Simulation summary

We ran r²SCAN+rVV10 on InSbTe3 (R3m) and found that its computed minimum vertical gap between the valence and conduction bands is 1.10 eV.

When CuSbTeSe (Cmc2_1) is calculated with HSE06 hybrid DFT, the computed minimum vertical gap between the valence and conduction bands is 0.78 eV, the computed band gap in the presence of spin-orbit coupling is 0.58 eV, the volumetric mass density is 5.71 g/cc and the decomposition energy (negative if stable) is 36 meV per atom.